Computed values

Within r2SCAN, a Zn atom (bonded to 4 O and 1 H; to 4 O without the defect; 2.12 Å from the defect) at interstitial H (charge -1; as H on metal; nearest metals Zn at 1.8 Å, In at 2.0 Å, Zn at 2.1 Å, Ga at 3.1 Å and Ga at 3.4 Å) in a-InGaZnO<sub>4</sub> model prepared by cooling at 3 K/ps (remark: such values missed their lab check; a learned potential made the glass; usually not the lowest form at this charge; includes a lasting rearrangement of the glass) is found to have a ⁶⁷Zn quadrupole coupling constant (C_Q) of 31.8 MHz and a η<sub>Q</sub> of 0.27.

Within r2SCAN, a Zn atom (bonded to 4 O; 3.45 Å from the defect) at an O vacancy (charge 0; the missing O was bonded to 2 In and 2 Zn; nearest metals In at 1.8 Å, In at 2.2 Å, Zn at 2.4 Å, Zn at 3.0 Å and Zn at 3.4 Å) in amorphous In-Ga-Zn oxide (In:Ga:Zn = 1:1:4) (remark: such values missed their lab check; a learned potential made the glass; it may ionize in a larger cell) is found to have a ⁶⁷Zn quadrupole coupling constant (C_Q) of 9.6 MHz and a η<sub>Q</sub> of 0.63.

A Zn atom (bonded to 4 O at 1.93 to 2.01 Å) in amorphous multicomponent oxide with In, Ga and Zn cations in a mole ratio of 1:2:1 (defect-free, quenched sample 1) was studied in HSE06 on r2SCAN geometries (remark: such values missed their lab check; a learned potential made the glass), where its ⁶⁷Zn quadrupole coupling constant (C_Q) equals -15.6 MHz.

A Zn atom (bonded to 4 O at 1.93 to 2.04 Å) (the lower in coupling of 2 such) in amorphous In-Zn mixed oxide with a molar In-to-Zn ratio of 1:3 (defect-free, quenched sample 4) was studied in HSE06 on r2SCAN geometries (remark: such values missed their lab check; a learned potential made the glass), where its ⁶⁷Zn quadrupole coupling constant (C_Q) equals 19.7 MHz.

Within LAK on r2SCAN geometries, a Zn atom (bonded to 4 O at 1.95 to 2.33 Å) in amorphous Ga-Zn mixed oxide with a molar Ga-to-Zn ratio of 1:5 (defect-free, quenched sample 2) (remark: such values missed their lab check; a learned potential made the glass) is found to have a ⁶⁷Zn quadrupole coupling constant (C_Q) of 32.2 MHz.

A Zn atom (bonded to 4 O; 3.87 Å from the defect) at an O vacancy (charge 0; the missing O was bonded to 1 In, 2 Ga and 1 Zn; nearest metals Ga at 1.7 Å, Ga at 1.7 Å, Zn at 1.8 Å, In at 2.7 Å and Ga at 3.2 Å) in amorphous multicomponent oxide with In, Ga and Zn cations in a mole ratio of 1:3:6 was studied in r2SCAN (remark: such values missed their lab check; a learned potential made the glass), where its ⁶⁷Zn quadrupole coupling constant (C_Q) equals 22.9 MHz and its η<sub>Q</sub> equals 0.57.

Within LAK on r2SCAN geometries, a Zn atom (bonded to 4 O; 3.00 Å from the defect) at an O vacancy (charge +2; the missing O was bonded to 3 Ga; nearest metals Ga at 2.4 Å, Ga at 2.5 Å, Ga at 2.6 Å, Ga at 2.8 Å and Zn at 3.0 Å) in amorphous Ga-Zn mixed oxide with a molar Ga-to-Zn ratio of 2:1 (remark: such values missed their lab check; a learned potential made the glass; includes a lasting rearrangement of the glass) is found to have a ⁶⁷Zn quadrupole coupling constant (C_Q) of -18.7 MHz.

Within HSE06 on r2SCAN geometries, a Zn atom (bonded to 4 O; 3.81 Å from the defect) at interstitial H (charge -1; as H on metal; nearest metals Zn at 1.6 Å, In at 2.1 Å, Ga at 2.7 Å, Zn at 2.8 Å and In at 3.2 Å) in amorphous multicomponent oxide with In, Ga and Zn cations in a mole ratio of 2:1:1 (remark: such values missed their lab check; a learned potential made the glass; usually not the lowest form at this charge) is found to have a ⁶⁷Zn quadrupole coupling constant (C_Q) of -40.8 MHz.